Simulation summary

monoclinic Si2Se3S in No. 5 / PET-OMat-S (machine-learned potential) / aggregate shear-wave velocity VS 2.003 km s⁻¹ / θD from the mean sound velocity 220.7 K
cubic Li4Ag3NaS4 in No. 215 / PBE+D3(BJ) / aggregate shear-wave velocity VS 2.102 km s⁻¹ / θD from the mean sound velocity 271.6 K
monoclinic In3GaSc2N6 in No. 12 / GGA-PBEsol / aggregate shear-wave velocity VS 3.916 km s⁻¹ / θD from the mean sound velocity 572.5 K
cubic Sc4ZnMgSe8 in No. 216 / PET-OMat-S (machine-learned potential) / aggregate shear-wave velocity VS 2.272 km s⁻¹ / θD from the mean sound velocity 260.0 K
cubic PtAlMo6 in No. 200 / EAM (force field) / aggregate shear-wave velocity VS 3.183 km s⁻¹ / θD from the mean sound velocity 418.4 K
rhombohedral Co2BaAsPO8 in No. 146 / MACE-MPA-0 (machine-learned potential) / aggregate shear-wave velocity VS 2.829 km s⁻¹ / θD from the mean sound velocity 394.5 K
monoclinic GaAlIn2N4 in No. 6 / DFT-LDA / aggregate shear-wave velocity VS 3.598 km s⁻¹ / θD from the mean sound velocity 512.4 K
Mg3ScAg4 in Im-3m / GGA-PBE / aggregate shear-wave velocity VS 1.986 km s⁻¹ / θD from the mean sound velocity 248.2 K
cubic Rh4CdZnO8 in No. 216 / DFT-LDA / aggregate shear-wave velocity VS 2.490 km s⁻¹ / θD from the mean sound velocity 374.8 K
orthorhombic Ag2RbI3 in No. 63 / GGA-PBEsol / aggregate shear-wave velocity VS 1.082 km s⁻¹ / θD from the mean sound velocity 107.8 K
triclinic Ba4Se3S5 in No. 1 / MACE-MPA-0+D3(BJ) (machine-learned potential) / aggregate shear-wave velocity VS 1.575 km s⁻¹ / θD from the mean sound velocity 168.7 K
YLuNb2O8 in P1 / MACE-MPA-0 (machine-learned potential) / aggregate shear-wave velocity VS 3.317 km s⁻¹ / θD from the mean sound velocity 478.5 K
Ga3Al3As5N in P31m / PET-OMAD-S (machine-learned potential) / aggregate shear-wave velocity VS 2.987 km s⁻¹ / θD from the mean sound velocity 364.1 K
Li9Bi2Sb in Immm / PET-OMAD-S+D3(BJ) (machine-learned potential) / aggregate shear-wave velocity VS 2.249 km s⁻¹ / θD from the mean sound velocity 291.2 K
monoclinic In2AlSc3N6 in No. 12 / MACE-MPA-0 (machine-learned potential) / aggregate shear-wave velocity VS 4.468 km s⁻¹ / θD from the mean sound velocity 654.8 K
monoclinic SnGeSi4O12 in No. 5 / rigid-ion Morse (force field) / aggregate shear-wave velocity VS 2.703 km s⁻¹ / θD from the mean sound velocity 365.8 K